First-principles data

According to LAK, BaSrHf6O12 in R3m, rhombohedral (remark: doubtful: it includes the strain energy of another functional's geometry) has an energy of mixing from BaHf3O6 and SrHf3O6 in the R3m structure of 8.416 meV/atom.